When one impact of a neutral 14.3 eV Xe atom on Pt(111) without adsorbates (incident axis tilted 45° from the surface normal, two top-layer Pt atoms 1.61 and 0.84 Å off axis, slab T = 0 K, depth from the top host atom (+ below, − above)) is calculated with r²SCAN molecular dynamics (remark: one trajectory, not a mean), the projectile kinetic energy at 77.3 fs is 9.81 eV, the projectile kinetic energy at 91.3 fs is 9.20 eV, the projectile kinetic energy at 144.9 fs is 9.33 eV, the projectile kinetic energy at 196.9 fs is 9.73 eV, the projectile kinetic energy at 231.3 fs is 9.70 eV and the projectile kinetic energy at 283 fs is 9.63 eV.